DFT results

crystal	system	theory	remark	Eb (positive = bound) vs. 2 isolated interstitial F atoms 3.7 Å into a-Al2O3, EF at the VBM of a-InGaZn4O7 [eV]	dissociation energy into 2 separate interstitial F atoms 3.7 Å into amorphous Al2O3 (positive if bound), Fermi level at midgap in amorphous InGaZn4O7 [eV]	binding energy (positive if bound) relative to 2 separate atoms of interstitial F 3.7 Å into the amorphous Al2O3, Fermi level at the CBM of amorphous InGaZn4O7 [eV]
V_O–2F complex near the interface of a-Al2O3 on a-InGaZn4O7	a-Al2O3 side of interface 1, d = 1.9 Å	hybrid DFT (HSE06)	one site in one model; a lower structure may be missing; not checked against measurements	1.87	1.96	1.96